Computed values

When a (001) film of LaIrGe2 (about 9 Å thick, with Pt for the outermost Ir) is calculated with HSE06, the work function is 3.98 eV.

We ran r²SCAN on the (100) surface of TaGeSb (P4/nmm) (7.4 Å film) and found that its surface energy σ is 1.56 J m-2.

We ran GGA-PBEsol on MnFePt6Ni (Fmm2) and found that its ρ_calc is 17.71 g/cm^3, its average nearest-neighbour interatomic distance is 2.587 Å, its cell parameter a is 3.852 Å, its cell length b is 11.24 Å, its lattice parameter c is 11.60 Å and its mean separation ⟨d⟩ between manganese and its 12 closest neighbors is 2.671 Å.

We ran r²SCAN on the neutral manganese vacancy (V_{Mn}) in MnO2 (Pnnm) (supercell of 24 atoms, under oxygen-rich conditions) (remark: doubtful: it includes the strain energy of another functional's geometry) and found that its defect formation enthalpy ΔH_f is 4.57 eV.